Calculated properties

r²SCAN+rVV10 predicts that Cu$_2$AlSe$_3$ (space group Imm2) has a G of 24 GPa and an elastic modulus (E) of 64 GPa.
DFT (r2SCAN) gives Ba$_4$As$_3$ (space group I$\bar{4}$3d) a G of 14 GPa and an elastic modulus (E) of 36 GPa.
DFT (r2SCAN) gives Ga$_3$O$_3$N (space group R$\bar{3}$m) a G of 110 GPa and an elastic modulus (E) of 281 GPa.
DFT (r2SCAN) predicts that CrRuP (space group Pnma) has a G of 111 GPa and an elastic modulus (E) of 279 GPa.
r²SCAN+rVV10 gives Ag$_2$CdSiTe$_4$ (space group I$\bar{4}$2m) (no spin) a G of 13.9 GPa and an elastic modulus (E) of 38.1 GPa.
DFT (r2SCAN) predicts that V4Ni2P3 (space group Amm2) has a G of 110 GPa and an elastic modulus (E) of 277 GPa.
DFT (r2SCAN) gives La$_3$Se$_4$ (space group I$\bar{4}$3d) a G of 23 GPa and an elastic modulus (E) of 62 GPa.
r²SCAN+rVV10 predicts that HgSnSbAs (space group Cc) has a G of 22 GPa and an elastic modulus (E) of 58 GPa.
r²SCAN+rVV10 gives La$_3$InTe$_6$ (space group Pnnm) a G of 24 GPa and an elastic modulus (E) of 63 GPa.
When Pd (Fm-3m) is measured, the shear modulus is 48.3 GPa and the Young's modulus is 121 GPa (fcc, 293 K, dynamic). DFT (r2SCAN) gives Pd (space group Fm-3m) a G of 58 GPa and an elastic modulus (E) of 156 GPa.
DFT (r2SCAN) predicts that Ba24TiMo7O48 (space group P1) has a G of 38 GPa and an elastic modulus (E) of 100 GPa.
r²SCAN+rVV10 predicts that Bi$_2$MgS$_4$ (space group Fd$\bar{3}$m) has a G of 20 GPa and an elastic modulus (E) of 53 GPa.
DFT (r2SCAN) gives Lu11Y12ZrO26(O2)11 (space group P1) a G of 64 GPa and an elastic modulus (E) of 171 GPa.
DFT (r2SCAN) predicts that FeCo$_3$B$_4$ (space group Pm) has a G of 157 GPa and an elastic modulus (E) of 400 GPa.
DFT (r2SCAN) predicts that Hf$_6$N (space group P$\bar{3}$1m) has a G of 79 GPa and an elastic modulus (E) of 197 GPa.
DFT (r2SCAN) predicts that Hf2ZrN4 (space group Fd-3m) has a G of 95 GPa and an elastic modulus (E) of 250 GPa.
DFT (r2SCAN) predicts that Sr3Ag4Si4 (space group Immm) has a G of 33 GPa and an elastic modulus (E) of 84 GPa.
DFT (r2SCAN) gives Fe$_{12}$Rh (space group R$\bar{3}$) a G of 65 GPa and an elastic modulus (E) of 174 GPa.
r²SCAN+rVV10 gives Hf$_3$B$_4$ (space group Immm) a G of 207 GPa and an elastic modulus (E) of 475 GPa.
DFT (r2SCAN) gives Zr6NiGa2 (space group P-62m) a G of 55 GPa and an elastic modulus (E) of 141 GPa.
DFT (r2SCAN) predicts that BiScS3 (space group R3c) has a G of 26 GPa and an elastic modulus (E) of 69 GPa.
DFT (PBEsol) gives ordered Zr$_{0.25}$Ti$_{0.75}$ (space group P6$_3$/mmc) a G of 33 GPa and an elastic modulus (E) of 90 GPa.
DFT (r2SCAN) predicts that orthorhombic LaTaO$_4$ has a G of 72 GPa and an elastic modulus (E) of 184 GPa.
DFT (r2SCAN) predicts that ordered Hf$_{0.5}$Zr$_{0.5}$Rh (space group Cmcm) has a G of 61 GPa and an elastic modulus (E) of 165 GPa.